Simulation summary

4H-SiC, Os atom occupying a Si lattice site (Os<sub>Si</sub>), 4H polytype, charge -1, spin 1/2, on the hexagonal site of Si, about Cs symmetry, nucleus: Os with 4 C at 2.00 to 2.06 Å, part of the defect and with the most spin; PBEsol on HSE06 geometries (remark: transition-metal guests' couplings missed their lab check; the orbital term is left out, and may be large; the isotropic part lacks core polarization); axial part b of the ¹⁸⁹Os hyperfine interaction (A∥ = a<sub>iso</sub> + 2b): 67.0 MHz
monoclinic ZrO2 in P21/c, Pt on Zr's site, charge -1, spin 1/2, about C1 symmetry, nucleus: O with 1 Pt at 1.99 Å and 2 Zr at 2.06 to 2.09 Å, 1.99 Å from the atom with the most spin; HSE06 hybrid DFT (remark: this charge is never the stable one); principal component of A(¹⁷O) with the smallest absolute value: -3.73 MHz; ¹⁷O A-tensor eigenvalue of intermediate magnitude: -3.94 MHz; ¹⁷O principal hyperfine coupling constant (largest in magnitude): -10.9 MHz; core-polarization contribution to the ¹⁷O isotropic hyperfine coupling constant: 1.16 MHz
bare Rh(111) slab, C atom (in C8H13Pt; bonded to 3 H and Pt; C-Pt 2.02 Å) of the adsorbed product of the step Pt(MeCp)Me3 → Pt(MeCp)Me2* + Me*, at a coverage of 1.01/nm²; r²SCAN ΔSCF on r²SCAN+rVV10 geometries (remark: not checked against measurements; the product may have lower forms); C 1s BE shift (adsorbate-free surface WF added, ref. C bonded to 3 H and Pt in MeCpPtMe3 gas): -0.81 eV; initial-state part of the C 1s shift (relative to C bonded to 3 H and Pt in gaseous Pt(MeCp)Me3, after adding the adsorbate-free surface's work function): 1.69 eV; final-state (screening) part of the C 1s shift (relative to C bonded to 3 H and Pt in gaseous Pt(MeCp)Me3, after adding the adsorbate-free surface's work function): -2.50 eV
α-GaN, S–Ca complex (S<sub>N</sub>–Ca<sub>Ga</sub>), q = +1, S = 1/2, approximate Cs symmetry; DD-PBE0 on HSE06 geometries; N↑ − N↓ summed over all Ca atoms: 0.04 electrons; N↑ − N↓ summed over all Ga atoms: -0.02 electrons; N↑ − N↓ summed over all N atoms: 0.97 electrons; N↑ − N↓ summed over all S atoms: 0.00 electrons
diffusion of W along the Σ11 (113)[1-10] symmetric tilt GB in fcc Ir; GGA-PBEsol (remark: the same calculation in r2SCAN missed its lab check); segregation energy, E<sub>seg</sub>, with respect to the most stable bulk site in Ir (negative for attraction): -0.05 eV
polar o-HfO<sub>2</sub> with 6.25% of the cations replaced by Ca and 3.12% of the O sites left vacant as compensation, (001) film, -2% biaxial strain, Hf<sub>30</sub>Ca<sub>2</sub>O<sub>62</sub> SQS cell, homogeneous polarization switching via the tetragonal phase; r²SCAN+rVV10; mean anion displacement relative to the cations: 0.490 Å; path-averaged effective charge of an anion: -2.03 e
bare MgO(100), one impact of a neutral 5 eV H atom, incident along the normal, aimed at a point 0.1 Å from the highest Mg atom, on a line that passes 0.10 Å from Mg at the top and 0.09 Å from O 2.1 Å below the top, slab at 0 K, at the moment of the greatest force on the projectile; RPBE on r²SCAN geometries (remark: not checked against measurements; one trajectory, not a mean); system potential energy measured from that of the unperturbed target and the free projectile: 4.94 eV
Si on Hf's site near the interface of HfO2/SiO2 on Si(001), 4.5 Å into the amorphous HfO2 from interface 3, the second interface of SiO2 with HfO2, at a site bonded to 7 O, Fermi level at the VBM of Si, against Si and hcp Hf; HISS (remark: one site in one model; includes a wider rearrangement of the stack; not converged with the cell's size; a hybrid's energy for a metal is a doubtful reference; not checked against measurements); E<sub>form</sub>(q = 0): 3.32 eV
CH<sub>3</sub>C(O)CHCCH<sub>2</sub>* on Al/Ru-terminated RuAl(110); optB88-vdW//rev-vdW-DF2 (remark: the same calculation in rev-vdW-DF2 missed its lab check); ΔE<sub>ads</sub> (negative for stable adsorption): -3.17 eV; formation energy referenced to gas-phase CH<sub>4</sub>, H<sub>2</sub>O and H<sub>2</sub>: 3.97 eV
Si<sub>2</sub>Cl<sub>6</sub> on fluorinated anatase TiO<sub>2</sub>(101) (5.2 terminal and 5.2 bridging F per nm²), 0.86 intact molecules per nm²; r²SCAN+rVV10 (remark: not checked against measurements); binding energy to the surface (negative if bound): -0.50 eV
amorphous Ga2O3, O atom (bonded to 3 Ga; 2.68 Å from the defect) at an O vacancy holding two H (charge 0; as two H on metals; the missing O was bonded to 3 Ga; nearest metals Ga at 1.8 Å, Ga at 1.9 Å, Ga at 2.0 Å, Ga at 2.8 Å and Ga at 3.2 Å); LAK on r²SCAN geometries (remark: such values missed their lab check; a learned potential made the glass); ¹⁷O QCC (C_Q): 4.26 MHz
reaction H2* → 2 H* on Al/Sc-terminated Al3Sc(111) precovered with 16.4 Al per nm², supercell area of 1.16 nm²; rev-vdW-DF2; hydrogen–hydrogen distance in the transition structure (bond being broken): 1.13 Å; ν‡ (magnitude of the imaginary frequency, fixed slab): 1199 1/cm; E<sub>ZPE</sub>(TS) − E<sub>ZPE</sub>(IS): -0.05 eV